Simulation summary

r2SCAN+rVV10 predicts that an F atom (in HF, which has no bond to the surface; bonded to H; accepting an H bond from O, donating an H bond to O) of reacted atomic F (turned into HF (with H from the slab, with no bond to the surface)) on hydroxylated α-Al2O3(0001), with 15.3 bridging OH per nm² (coverage 0.73 per nm²) (remark: other products may be lower) has a d(F–H) of 0.97 Å, a d(H···A) of the H-bond accepted from O of 2.06 Å, a H···acceptor distance of the hydrogen bond donated to O of 1.54 Å and a height above the topmost non-hydrogen atom of the adsorbate-free surface of 2.2 Å.
r2SCAN+rVV10 predicts that a surface F atom (bonded to H and Al; donating an H bond to Br; level with the adsorbate-free surface's top heavy atom) beside reacted HBr (split into Br (on Al) and H (on F)) on (0001)-oriented AlN with three-quarters of a monolayer of fluorine atoms, referenced to the topmost aluminum layer (coverage 1.00 per nm²) (remark: the slab has an unscreened polarization field; other products may be lower) has a d(F–H) of 1.05 Å, a d(F–Al) of 1.82 Å and a H···acceptor distance of the hydrogen bond donated to Br of 1.84 Å.
r2SCAN+rVV10 predicts that an F atom (in HF, which has no bond to the surface; bonded to H; donating an H bond to F) of reacted F2 (split into F (on Si) and HF (with H from the slab, with no bond to the surface)) on (0001)-oriented 4H-SiC with all top-layer Si atoms capped 1:1 by H (coverage 1.02 per nm²) (remark: other products may be lower) has a d(F–H) of 0.93 Å, a H···acceptor distance of the hydrogen bond donated to F of 1.79 Å and a height above the topmost non-hydrogen atom of the adsorbate-free surface of 3.6 Å.